First-principles data

| compound | symmetry | system | functional | result | experiment |
|---|---|---|---|---|---|
| trigonal Na2Pd3PtSe6 | P-3m1 | - | HSE06 | calculated minimum direct band gap 1.65 eV | - |
| trigonal InAlTe2IBr | P3m1 | - | r²SCAN+rVV10 | E_form -0.67 eV/atom | - |
| cubic In3GeO6 | Ia-3 | - | r²SCAN+rVV10, from the optical spectrum | conduction-electron plasma energy 3.16 eV | - |
| trigonal Sc6ZrTe9 | P-31m | - | PBEsol | density ρ 5.88 g/cm³; formation energy with respect to competing phases 64 meV/atom; N(EF) 0.52 per eV per atom | - |
| Nd2Zn6PbGe2 | Amm2 | (001) surface | r2SCAN | surface energy 0.95 J/m2 | - |
| hexagonal SiAs2O7 | P63/m | - | HSE06 | calculated minimum direct band gap 5.54 eV; density ρ 3.73 g/cm³; formation energy with respect to competing phases 43 meV/atom | - |
| orthorhombic tantalum dioxybromide (TaO2Br) | Cmcm | - | r2SCAN | density ρ 6.18 g/cm³; formation energy with respect to competing phases 22 meV/atom; atomisation energy per atom 6.23 eV/atom | - |
| orthorhombic Sc4S3 | Cmmm | - | r²SCAN with the coupling to phonons | Sommerfeld coefficient γ (r2SCAN, SOC-corrected where applicable) 11.28 mJ/(mol K²) | - |
| monoclinic Ge5P12Te5 | Pm | - | r²SCAN+rVV10 | cell volume per atom 23.8 Å3/atom | - |
| tetragonal NiCd | P4/mmm | (101) slab, no spin | r2SCAN | workfunction 4.55 eV | - |
| rhombohedral BiNF | R3m | - | r²SCAN+rVV10 | cell volume per atom 14.7 Å3/atom | - |
| rhombohedral molybdenum(VI) oxide (MoO3) | R3 | - | r2SCAN | E_form -2.06 eV/atom | MoO3 (orthorhombic, Pnma): formation enthalpy -745 kJ/mol (298 K) |